Computed values

| crystal | symmetry | case | theory | remark | result |
|---|---|---|---|---|---|
| mercury sulfide | P63mc, #186 | +1.12% shear strain between [11-20] and [1-100] | LAK | - | E_strained − E_unstrained 0.047 meV atom⁻¹; shear stress 0.123 GPa |
| Ge2SiN4 | I-42d, #122 | -2.25% biaxial strain in the (100) plane, other dimensions held | DFT (r2SCAN) | doubtful | E_strained − E_unstrained 18.10 meV atom⁻¹ |
| Cu2ZnHfSe4 | I-4, #82 | -2% uniaxial strain along [001] | MACE-MPA-0 (machine-learned potential) | - | E_strained − E_unstrained 0.928 meV atom⁻¹; σ (uniaxial, tension positive) -0.609 GPa |
| RuCoNiGe6 | P3m1, #156 | +5.4% shear strain between [1-100] and [0001] | PET-MAD-S 1.6 (machine-learned potential) | - | E_strained − E_unstrained 5.054 meV atom⁻¹; shear stress 2.025 GPa |
| BaAg2S2 | P-3m1, #164 | -1.5% biaxial strain in the (10-10) plane | DFT (PBEsol) | - | E_strained − E_unstrained 3.523 meV atom⁻¹; average in-plane stress (tensile positive) -1.667 GPa |
| Si3Ge2Sn | P3m1, #156 | +2% uniaxial strain along [1-100], other dimensions held | GFN1-xTB (tight binding) | - | E_strained − E_unstrained 3.407 meV atom⁻¹; σ (uniaxial, tension positive) 2.257 GPa |
| TaNbC2 | R-3m | +3.6% biaxial strain in the (0001) plane | PET-OMAD-S (machine-learned potential) | - | E_strained − E_unstrained 36.04 meV atom⁻¹; average in-plane stress (tensile positive) 15.02 GPa |
| zinc-blende CdS | F-43m | +2% biaxial strain in the (001) plane | CHGNet 0.3.0 (machine-learned potential) | - | E_strained − E_unstrained 1.663 meV atom⁻¹; average in-plane stress (tensile positive) 0.624 GPa |
| PbCdSeTe | R3m, #160 | -1% biaxial strain in the (0001) plane | DFT (PBE) | - | E_strained − E_unstrained 1.349 meV atom⁻¹; average in-plane stress (tensile positive) -0.702 GPa |
| rhombohedral lanthanum aluminate | R-3c, #167 | +2% biaxial strain in the (0001) plane, other dimensions held | DFT (PBE) | - | E_strained − E_unstrained 11.81 meV atom⁻¹; average in-plane stress (tensile positive) 8.190 GPa |
| potassium strontium vanadate | Pnma, #62 | +3% biaxial strain in the (100) plane | DFT (PBE) | - | E_strained − E_unstrained 8.531 meV atom⁻¹; average in-plane stress (tensile positive) 2.962 GPa |
| Cs2Na2Sb2O5 | Cm | +2% biaxial strain in the (010) plane | DFT (PBE) | - | E_strained − E_unstrained 1.649 meV atom⁻¹; average in-plane stress (tensile positive) 0.604 GPa |
| Ru4Ir3 | P3m1, #156 | +0.75% uniaxial strain along [11-20] | DFT (PBEsol) | - | E_strained − E_unstrained 1.228 meV atom⁻¹; σ (uniaxial, tension positive) 3.977 GPa |
| In3AlGa2P3As3 | P31m, #157 | -0.5% biaxial strain in the (0001) plane | DFT (PBE) | - | E_strained − E_unstrained 0.514 meV atom⁻¹; average in-plane stress (tensile positive) -0.656 GPa |
| Pb3HfNb2O9 | Cmmm | -3% biaxial strain in the (001) plane, other dimensions held | MACE-MPA-0 (machine-learned potential) | - | E_strained − E_unstrained 34.25 meV atom⁻¹; average in-plane stress (tensile positive) -14.18 GPa |
| bismuth monotelluride | Fm-3m, #225 | +1.5% biaxial strain in the (110) plane, other dimensions held | GFN1-xTB (tight binding) | - | E_strained − E_unstrained 8.749 meV atom⁻¹; average in-plane stress (tensile positive) 2.842 GPa |
| BaCaTiO4 | I4mm | +0.8% biaxial strain in the (100) plane | DFT (PBEsol) | - | E_strained − E_unstrained 0.996 meV atom⁻¹; average in-plane stress (tensile positive) 1.649 GPa |
| NdRh3C | Pm-3m | +0.75% biaxial strain in the (001) plane | DFT (r2SCAN) | - | E_strained − E_unstrained 1.319 meV atom⁻¹; average in-plane stress (tensile positive) 2.042 GPa |
| calcium cyanamide | R-3m, #166 | +4.5% shear strain between [0001] and [1-100] | PET-OMAD-S (machine-learned potential) | - | E_strained − E_unstrained 0.663 meV atom⁻¹; shear stress 0.378 GPa |
| In5N2P2As | I-4m2 | +2% biaxial strain in the (001) plane | DFT (PBEsol) | - | E_strained − E_unstrained 4.798 meV atom⁻¹; average in-plane stress (tensile positive) 1.789 GPa |
| GeSiO4 | C2, #5 | +1.5% biaxial strain in the (001) plane, other dimensions held | rigid-ion Morse (force field) | - | E_strained − E_unstrained 3.466 meV atom⁻¹; average in-plane stress (tensile positive) 2.093 GPa |
| Sr2TiNbO6 | I4/m, #87 | +1.5% biaxial strain in the (001) plane | MACE-MPA-0 (machine-learned potential) | - | E_strained − E_unstrained 5.133 meV atom⁻¹; average in-plane stress (tensile positive) 4.189 GPa |
| chromium nitride | I4/mmm, #139 | -3% biaxial strain in the (001) plane | DFT (PBEsol) | doubtful | E_strained − E_unstrained 37.16 meV atom⁻¹ |
| Ni6GaSi | P4/mmm | +2% uniaxial strain along [110], other dimensions held | SevenNet-l3i5 (machine-learned potential) | - | E_strained − E_unstrained 4.028 meV atom⁻¹; σ (uniaxial, tension positive) 5.634 GPa |
| rutile titanium dioxide | P42/mnm, #136 | +3% biaxial strain in the (100) plane, other dimensions held | DFT-LDA | - | E_strained − E_unstrained 31.52 meV atom⁻¹; average in-plane stress (tensile positive) 15.67 GPa |
| BiPd | Cmc21 | +0.5% biaxial strain in the (001) plane | DFT (PBE) | doubtful | E_strained − E_unstrained 0.327 meV atom⁻¹ |
| B20 CoSi | P213 | -1.5% biaxial strain in the (001) plane | PET-OMat-S+D3(BJ) (machine-learned potential) | - | E_strained − E_unstrained 6.811 meV atom⁻¹; average in-plane stress (tensile positive) -7.088 GPa |
| CdZnS2 | R3m | -0.5% biaxial strain in the (10-10) plane | Stillinger-Weber (force field) | - | E_strained − E_unstrained 0.522 meV atom⁻¹; average in-plane stress (tensile positive) -0.761 GPa |
| indium nitride | - | +0.75% uniaxial strain along [1-100] | DFT-LDA | - | E_strained − E_unstrained 0.476 meV atom⁻¹; σ (uniaxial, tension positive) 1.176 GPa |
| SnSiO4 | P-421m | +0.75% biaxial strain in the (001) plane | rigid-ion Morse (force field) | - | E_strained − E_unstrained 1.550 meV atom⁻¹; average in-plane stress (tensile positive) 3.218 GPa |
| Sc2SeTe2 | - | two-dimensional structure, +3% uniaxial strain in its plane, at right angles to a shortest lattice vector, other dimensions held | PET-MAD-S 1.6 (machine-learned potential) | - | E_strained − E_unstrained 5.741 meV atom⁻¹; uniaxial membrane stress (negative in compression) 2.084 N/m |
| Hf3NbO8 | Pm-3m, #221 | +3% biaxial strain in the (001) plane, other dimensions held | DFT (PBEsol) | - | E_strained − E_unstrained 36.90 meV atom⁻¹; average in-plane stress (tensile positive) 18.21 GPa |